Simulation summary

- Rb₃Ag₂CaCl₉ (P3̄m1, No. 164): r²SCAN+rVV10 average QTAIM charge of Rb 0.89 e, average QTAIM charge of Ag 0.85 e, average QTAIM charge of Ca 1.56 e, average QTAIM charge of Cl -0.66 e
- Sr4Rh2Ga3 (C2/m): DFT (r2SCAN) bare conduction-electron plasma energy Ep 3.00 eV, minimum principal-axis bare plasma energy ħω_p,min 2.49 eV, lowest plasmon frequency 10.77 eV, plasmonic figure of merit −ε′/ε″ at 633 nm 0.47, solar absorptance of an opaque sample 45 %, T_lum (film thickness 10 nm) 43 %